Simulation summary

crystal & case & method & remark & result \\
\hline
Si0.5Ge0.5(100)-(2×1), with one Cl on each dimer atom & O atom (bonded to Si and Ge of the surface) of reacted O3 (split into 2 × O (on Si) and O (on Ge and Si)), coverage 0.82 per nm² & PBEsol ΔSCF on r2SCAN+rVV10 geometries & not checked against measurements; one random arrangement of the alloy; other products may be lower & O 1s core-level shift (CLS) from O bonded to O in the free O₃ molecule -5.18 eV \\
amorphous InZnO_x (In/Zn = 1/2) & O atom (neighbours Zn at 1.91 Å (which has 4 O), Zn at 1.92 Å (4 O), Zn at 1.92 Å (4 O), Zn at 2.10 Å (4 O); 2.66 Å from the defect) at an O vacancy with one H 2.9 Å away (charge -1; as H on metal; the missing O was bonded to 4 Zn; the metals nearest to the vacant site are Zn at 1.5 Å, Zn at 1.6 Å, Zn at 1.8 Å, Zn at 2.3 Å and Zn at 3.2 Å) & r2SCAN ΔSCF & not checked against measurements; a learned potential made the glass; it may ionize in a larger cell; metals trap two of the electrons, and in HSE06 such forms are almost never as stable as charge +1; without the cell's charged background, about 0.2 eV higher per unit of positive charge & O 1s core-level binding energy shift relative to the O average in the defect-free film -0.29 eV \\
α-cristobalite SiO₂ (101) with silanol number αOH = 4.9 nm⁻² (single silanols) & O atom (in C4H12NO3Si; bonded to O and C; accepting an H bond from O) of the adsorbed product of the step O-SiH2(NEt2)* + O3 → O-SiH2(NEtCHMe-OOOH)* (earlier: SiH2(NEt2)2 binds at O-H and loses NEt2 as HNEt2), surface coverage 0.61 nm⁻² & PBEsol ΔSCF on r2SCAN+rVV10 geometries & not checked against measurements; the product may have lower forms; less sure, as electrons probably drifted into a level that the hole pulls down & O 1s core-level shift (CLS) from O bonded to O in the free O₃ molecule -2.71 eV \\
amorphous InGaO_x (In/Ga = 1/2) & O atom (of those within 4 Å) whose 1s level changes most at an O vacancy (charge 0) & HSE06 ΔSCF on r2SCAN geometries & not checked against measurements; a learned potential made the glass; some sites may ionize in a larger cell; some sites include a lasting rearrangement of the glass & mean O 1s binding-energy shift of the 3 sites coordinated by 2 In and 2 Ga, referenced to the mean for O in the defect-free film 0.00 eV; mean O 1s binding-energy shift of the 14 sites coordinated by 1 In and 2 Ga, referenced to the mean for O in the defect-free film 0.03 eV \\
SiO₂/GaN (polar faces) & O atom (bonded to 2 Si at 1.61 Å with an angle of 173°; 3.1 Å from the defect's centre; 2.5 Å into the amorphous SiO2 from the interface at the Ga face (0001) of GaN) at a Ga dangling bond (backed by three N) with added F (charge 0; at the interface at the Ga face (0001) of GaN) in a stack & PBEsol ΔSCF on HSE06 geometries & atoms' shifts narrowly missed their lab check; one small model of the interface & O 1s chemical shift relative to the same atom in the absence of the defect -0.15 eV; O 1s ΔBE, initial-state part (with defect minus without, same atom) -0.21 eV; screening part of the defect-induced O 1s core-level shift (same atom, with vs. without the defect) 0.06 eV \\
amorphous SiO₂ film on a β-Ga₂O₃(2̄01) substrate & O atom (bonded to 3 Ga at 1.89 to 1.93 Å; 3.0 Å from the defect's centre; 1.4 Å into the β-Ga2O3 from the interface) at interstitial H (charge -1; 1.1 Å into the β-Ga2O3 from the interface) in a stack & PBEsol ΔSCF on HSE06 geometries & atoms' shifts narrowly missed their lab check; one small model of the interface; includes a wider rearrangement of the stack; a lower structure may be missing & O 1s chemical shift relative to the same atom in the absence of the defect -0.20 eV; O 1s ΔBE, initial-state part (with defect minus without, same atom) -0.10 eV; screening part of the defect-induced O 1s core-level shift (same atom, with vs. without the defect) -0.10 eV \\
HfSiO4 on Si(001) & O atom (bonded to 2 Si at 1.65 Å with an angle of 143°; 1.7 Å from the defect's centre; at the interface) at a Si dangling bond (backed by two Si and one O) (charge 0; spin moment 1 μB; 0.6 Å into the Si from the interface) in a stack & HSE06 ΔSCF & atoms' shifts narrowly missed their lab check; one small model of the interface; the mean of any spin-split line & O 1s chemical shift relative to the same atom in the absence of the defect -0.09 eV \\
amorphous GaZnO_x (Ga/Zn = 1/1) & O atom (of a hydroxyl; neighbours Ga at 1.88 Å (which has 4 O), Zn at 1.99 Å (4 O); H at 0.985 Å; 0.99 Å from the defect) at interstitial H (charge -1; as a hydroxyl; nearest metals Zn at 2.4 Å, Ga at 2.5 Å, Ga at 2.6 Å, Zn at 2.6 Å and Ga at 2.9 Å) & r2SCAN ΔSCF & a learned potential made the glass; metals trap two of the electrons; without the cell's charged background, about 0.2 eV higher per unit of positive charge & O 1s core-level binding energy shift relative to the O average in the defect-free film 1.00 eV \\
amorphous InGaO_x (In/Ga = 1/1) & O atom (of a hydroxyl; neighbours Ga at 2.12 Å (which has 4 O), In at 2.15 Å (6 O), In at 2.24 Å (6 O); H at 0.978 Å; 0.98 Å from the defect) at an O vacancy holding two H (charge +2; as one H on metal and a hydroxyl; the missing O was bonded to 2 In and 2 Ga; nearest metals Ga at 2.0 Å, In at 2.3 Å, Ga at 2.3 Å, In at 3.0 Å and In at 3.3 Å) & HSE06 ΔSCF on r2SCAN geometries & a learned potential made the glass; without the cell's charged background, about 0.2 eV higher per unit of positive charge & O 1s core-level binding energy shift relative to the O average in the defect-free film 1.21 eV \\
amorphous oxide with a metal composition of In:Ga:Zn = 3:1:2 & O atom (neighbours Zn at 1.98 Å (which has 4 O), Zn at 2.04 Å (4 O), In at 2.18 Å (5 O), In at 2.26 Å (5 O); 2.41 Å from the defect) at an O vacancy (charge +2; the missing O was bonded to 2 In and 1 Zn; nearest metals Zn at 2.2 Å, In at 2.6 Å, In at 2.6 Å, Zn at 2.9 Å and In at 3.1 Å) & LAK ΔSCF on r2SCAN geometries & not checked against measurements; a learned potential made the glass; without the cell's charged background, about 0.2 eV higher per unit of positive charge & O 1s core-level binding energy shift relative to the O average in the defect-free film 0.79 eV \\
SiO₂ film on the Si(001) substrate & O atom (bonded to 2 Si at 1.59 to 1.66 Å with an angle of 152°; 3.5 Å from the defect's centre; 0.7 Å into the Si from the interface) at P on Si's site with added H (charge +2; 2.7 Å into the Si from the interface) in a stack & HSE06 ΔSCF & atoms' shifts narrowly missed their lab check; one small model of the interface & O 1s chemical shift relative to the same atom in the absence of the defect 1.39 eV \\
am-InGaZnO₄ & O atom (of those within 4 Å) whose 1s level changes most at interstitial H (charge -1) & r2SCAN ΔSCF & not checked against measurements; a learned potential made the glass; without the cell's charged background, about 0.2 eV higher per unit of positive charge; some sites aren't minima in HSE06; some sites include a lasting rearrangement of the glass; most sites probably have a lower form & mean O 1s binding-energy shift of the 4 sites coordinated by 1 In and 2 Ga, referenced to the mean for O in the defect-free film 0.29 eV; site-averaged O 1s CLS in 1 In + 1 Ga + 1 Zn coordination (5 sites, site BE minus mean O BE in the defect-free film) -0.35 eV \\
hydroxylated hexagonal La2O3(0001), with 10.0 OH per nm² & surface O atom (bonded to 5 La; 3.3 Å below the adsorbate-free surface's top heavy atom) beside reacted HCOOH (split into CHO2 (on La) and H (on O)), coverage 0.83 per nm² & r2SCAN ΔSCF on r2SCAN+rVV10 geometries & its lab check passed, but had no case like this; one of several forms of this termination; the surface is metastable, as it has a lower form; the substrate's O line converged slowly; other products may be lower; a little less sure, as it converged slowly & O 1s relative binding energy (substrate line set to zero) -0.27 eV; ΔBE_final(O 1s) vs. substrate peak -0.16 eV \\
amorphous In-Ga-Zn oxide (In:Ga:Zn = 5:1:3) & O atom (neighbours Ga at 1.83 Å (which has 4 O), In at 2.08 Å (6 O), In at 2.14 Å (5 O), In at 2.34 Å (6 O); 2.61 Å from the defect) at interstitial H (charge -1; as H on metal; nearest metals In at 2.0 Å, In at 2.0 Å, Zn at 2.6 Å, Zn at 3.0 Å and Ga at 3.2 Å) & HSE06 ΔSCF on r2SCAN geometries & not checked against measurements; a learned potential made the glass; usually not the lowest form at this charge; without the cell's charged background, about 0.2 eV higher per unit of positive charge & O 1s core-level binding energy shift relative to the O average in the defect-free film 0.14 eV \\
amorphous oxide with a metal composition of In:Ga:Zn = 5:1:6 & O atom (of those within 4 Å) whose 1s level changes most at an O vacancy (charge 0) & HSE06 ΔSCF on r2SCAN geometries & not checked against measurements; a learned potential made the glass; some sites may ionize in a larger cell; some sites include a lasting rearrangement of the glass & mean O 1s binding-energy shift of the 5 sites coordinated by 1 In and 3 Zn, referenced to the mean for O in the defect-free film 0.05 eV \\
a-SiO₂/a-InGaZnO₄ stack & added O atom (bonded to 2 Si at 1.59 to 1.73 Å with an angle of 148°; 1.6 Å into the amorphous SiO2 from the interface) at interstitial O (charge -2; 1.6 Å into the amorphous SiO2 from the interface) in a stack & PBEsol ΔSCF on HSE06 geometries & atoms' shifts narrowly missed their lab check; one small model of the interface; includes a wider rearrangement of the stack; atoms move off their sites; includes this model's interface dipole & O 1s BE shift (reference: mean peak position inside the amorphous InGaZnO₄, defect absent) -0.12 eV; initial-state contribution to the O 1s core-level shift relative to the mean line position inside defect-free amorphous InGaZnO₄ -1.62 eV; O 1s final-state shift, referenced to the mean peak position in the interior of the pristine amorphous InGaZnO₄ 1.50 eV \\
amorphous oxide with a metal composition of In:Ga:Zn = 4:1:1 & O atom (neighbours In at 2.10 Å (which has 6 O), In at 2.22 Å (6 O), In at 2.24 Å (6 O), In at 2.30 Å (5 O); 2.74 Å from the defect) at an O vacancy holding one H (charge -1; as H on metal; the missing O was bonded to 4 In; nearest metals In at 1.9 Å, In at 1.9 Å, In at 2.2 Å, In at 2.7 Å and In at 3.9 Å) & LAK ΔSCF on r2SCAN geometries & not checked against measurements; a learned potential made the glass; it may ionize in a larger cell; metals trap two of the electrons, and in HSE06 such forms are almost never as stable as charge +1; without the cell's charged background, about 0.2 eV higher per unit of positive charge & O 1s core-level binding energy shift relative to the O average in the defect-free film -0.27 eV \\
baddeleyite (ZrO₂) & H–Nb defect pair (Hᵢ–Nb_Zr), charge 0, atom: O with 1 Nb at 1.96 Å and 2 Zr at 2.11 to 2.22 Å, 2.0 Å from the defect & HSE06 ΔSCF on r2SCAN geometries & such values missed their lab check & O 1s core-level shift relative to the same site in the perfect crystal 0.30 eV; O 1s core-level binding energy shift relative to the average over O sites in the perfect crystal 0.05 eV \\